First-principles data

crystal, space group, case, functional, surface energy [J/m2], lab value
SiO2 (silica), I4_1/amd, "(100) surface plane, t_film = 3.5 Å", non-SCC DFTB (tight binding), 0.87, SiO2 (phase not stated): mean surface energy 0.307 J/m² (silica)